When BaSeF6 (R-3m) is calculated with DFT (r2SCAN), the net spin moment is 0.0 μB per atom.
When PdBa2Ge3 (Fmmm) is calculated with DFT (r2SCAN), the net spin moment is 0.0 μB per atom.
When SnTiS2 (R-3m) is calculated with DFT (r2SCAN), the net spin moment is 0.0 μB per atom.
We ran r2SCAN+U on YVO3 (Pnma) and found that its net spin moment is 0.0 μB per atom.
When Sc16CrGe15O56 (R-3m) is calculated with DFT (r2SCAN) (remark: the magnetic order is undecided), the net spin moment is 0.0 μB per atom.
When Zn7RuO16 (P1) is calculated with DFT (r2SCAN), the net spin moment is 0.1 μB per atom.
We ran r2SCAN+U on Cu23NiO24 (P-1) and found that its net spin moment is 0.0 μB per atom.
We ran r2SCAN+rVV10 on Cd2Ca6O (C2/m) (remark: the magnetic order is undecided) and found that its net spin moment is 0.1 μB per atom.